Computed values

Crystal & Symmetry & Case & Theory & Result \\
\hline
AgZn2GaO4 & I-42m, #121 & - & r2SCAN & lattice thermal conductivity in its best direction at 300 K by the Boltzmann equation in r2SCAN 3.85 W/(m K) \\
CdSbP & C2, #5 & - & r2SCAN+rVV10 & lattice thermal conductivity in its best direction at 300 K by the Boltzmann equation in r2SCAN 3.30 W/(m K); share of the lattice thermal conductivity in r2SCAN with dispersion forces at 300 K that is left in grains of 50 nm 50 % \\
ZnAlSbTe & R3m, #160 & - & r2SCAN & lattice thermal conductivity in its best direction at 300 K by the Boltzmann equation in r2SCAN 16.03 W/(m K) \\
Tl2BaTe2 & P-3m1 & temperature: 300 & r2SCAN+rVV10 & lattice thermal conductivity in its best direction at 300 K by the Boltzmann equation in r2SCAN 1.05 W/(m K); mean lattice thermal conductivity with one isotope of each element at 300 K by the Boltzmann equation in r2SCAN 0.92 W/(m K); share of the heat-carrying phonons' scattering that is by four-phonon collisions at 300 K by the Boltzmann equation in r2SCAN 15.0 %; free path beyond which half of the heat is carried at 300 K by the Boltzmann equation in r2SCAN 9.5 nm; lattice thermal conductivity along a at 300 K by the Boltzmann equation in r2SCAN 1.05 W/(m K); lattice thermal conductivity along b at 300 K by the Boltzmann equation in r2SCAN 1.05 W/(m K) \\
Ba2NbN3 & C2/c & - & r2SCAN & lattice thermal conductivity in its best direction at 300 K by the Boltzmann equation in r2SCAN 2.27 W/(m K) \\
Li3As & P63/mmc, #194 & - & r2SCAN+rVV10 & lattice thermal conductivity in its best direction at 300 K by the Boltzmann equation in r2SCAN 3.53 W/(m K) \\
1:2 ordered perovskite Ba3ZnTa2O9 & - & - & r2SCAN & lattice thermal conductivity in its best direction at 300 K by the Boltzmann equation in r2SCAN 5.04 W/(m K) \\
wurtzite-stannite Cu2CdGeS4 & Pmn21, #31 & - & r2SCAN & lattice thermal conductivity in its best direction at 300 K by the Boltzmann equation in r2SCAN 4.89 W/(m K) \\
Cs2PdCl6 & Fm-3m & - & r2SCAN+rVV10 & lattice thermal conductivity in its best direction at 300 K by the Boltzmann equation in r2SCAN 1.09 W/(m K); rise in the lattice thermal conductivity in r2SCAN with dispersion forces at 300 K with one isotope of each element 0.6 % \\
ordered In0.5Al0.5Sb & P-4m2, #115 & - & r2SCAN & lattice thermal conductivity in its best direction at 300 K by the Boltzmann equation in r2SCAN 18.45 W/(m K); rise in the lattice thermal conductivity in r2SCAN at 300 K with one isotope of each element 0.82 % \\
defect chalcopyrite ZnAl2Te4 & - & - & r2SCAN+rVV10 & lattice thermal conductivity in its best direction at 300 K by the Boltzmann equation in r2SCAN 6.53 W/(m K) \\
Ga2SiO5 & I41/amd & - & r2SCAN & lattice thermal conductivity in its best direction at 300 K by the Boltzmann equation in r2SCAN 13.43 W/(m K) \\
Cd2SnSiP4 & I-4, #82 & temperature: 300 & r2SCAN & lattice thermal conductivity in its best direction at 300 K by the Boltzmann equation in r2SCAN 12.59 W/(m K); mean lattice thermal conductivity with one isotope of each element at 300 K by the Boltzmann equation in r2SCAN 12.40 W/(m K); share of the heat-carrying phonons' scattering that is by four-phonon collisions at 300 K by the Boltzmann equation in r2SCAN 11.5 %; free path beyond which half of the heat is carried at 300 K by the Boltzmann equation in r2SCAN 409.1 nm; lattice thermal conductivity along a at 300 K by the Boltzmann equation in r2SCAN 12.59 W/(m K); lattice thermal conductivity along b at 300 K by the Boltzmann equation in r2SCAN 12.59 W/(m K) \\
K2NiF4-type Ba2ZrO4 & - & - & r2SCAN+rVV10 & lattice thermal conductivity in its best direction at 300 K by the Boltzmann equation in r2SCAN 4.39 W/(m K) \\
Cd4SiSe6 & Cc, #9 & - & r2SCAN+rVV10 & lattice thermal conductivity in its best direction at 300 K by the Boltzmann equation in r2SCAN 1.07 W/(m K) \\
La2Hf2O5S2 & I4/mmm, #139 & - & r2SCAN & lattice thermal conductivity in its best direction at 300 K by the Boltzmann equation in r2SCAN 11.90 W/(m K) \\
Zn2OS & I-42d & - & r2SCAN & lattice thermal conductivity in its best direction at 300 K by the Boltzmann equation in r2SCAN 22.06 W/(m K) \\
ZnIn2SnP4 & I-42m & - & r2SCAN & lattice thermal conductivity in its best direction at 300 K by the Boltzmann equation in r2SCAN 38.65 W/(m K) \\
Cu2BeSiS4 & I-4, #82 & - & r2SCAN+rVV10 & lattice thermal conductivity in its best direction at 300 K by the Boltzmann equation in r2SCAN 8.50 W/(m K) \\
CaHf4N6 & Cmcm, #63 & - & r2SCAN & lattice thermal conductivity in its best direction at 300 K by the Boltzmann equation in r2SCAN 23.09 W/(m K) \\
AlGeO3 & P-31m, #162 & - & r2SCAN & lattice thermal conductivity in its best direction at 300 K by the Boltzmann equation in r2SCAN 50.53 W/(m K) \\
Cd2ZnTe3 & Cc, #9 & - & r2SCAN+rVV10 & lattice thermal conductivity in its best direction at 300 K by the Boltzmann equation in r2SCAN 4.24 W/(m K) \\
RbLaS4 & P4/nbm, #125 & - & r2SCAN & lattice thermal conductivity in its best direction at 300 K by the Boltzmann equation in r2SCAN 2.55 W/(m K) \\
MgBe2Se3 & Cmc21, #36 & temperature: 300 & r2SCAN & lattice thermal conductivity in its best direction at 300 K by the Boltzmann equation in r2SCAN 20.79 W/(m K); mean lattice thermal conductivity with one isotope of each element at 300 K by the Boltzmann equation in r2SCAN 22.13 W/(m K); share of the heat-carrying phonons' scattering that is by four-phonon collisions at 300 K by the Boltzmann equation in r2SCAN 6.5 %; free path beyond which half of the heat is carried at 300 K by the Boltzmann equation in r2SCAN 178.1 nm; lattice thermal conductivity along a at 300 K by the Boltzmann equation in r2SCAN 18.35 W/(m K); lattice thermal conductivity along b at 300 K by the Boltzmann equation in r2SCAN 20.79 W/(m K) \\